{"formula": "AgIn", "sg": "P3̄m1", "case": "ε_biax = +3% in the (0001) plane", "xc": "r²SCAN+SOC", "remark": "doubtful: the k-mesh, or the interpolation on it, may be too coarse", "average DOS within approximately ±0.2 eV of the Fermi level [states/eV per atom]": 0.336, "Fermi velocity averaged over the Fermi surface [10⁵ m/s]": 9.935}
{"formula": "ZnSc₂S₄", "case": "2D sheet", "xc": "PBEsol", "remark": "doubtful", "workfunction [eV]": 6.49}
{"formula": "KLaZr₂O₆", "sg": "I4̄2m", "xc": "PBEsol", "unit cell dimension a [Å]": 5.711, "cell length c [Å]": 8.391, "ρ [g/cc]": 5.540, "mean nearest-neighbor separation [Å]": 2.193, "min. O–1NN distance [Å]": 2.091, "maximum distance from O to its first-shell neighbors [Å]": 2.098}
{"formula": "WMoN₂", "sg": "P3̄m1", "case": "ε_biax = +2.4% in the (0001) plane", "xc": "PBE", "average DOS within approximately ±0.2 eV of the Fermi level [states/eV per atom]": 0.456, "Fermi velocity averaged over the Fermi surface [10⁵ m/s]": 6.911, "strain energy [meV/atom]": 22.30, "average in-plane stress (tensile positive) [GPa]": 14.47}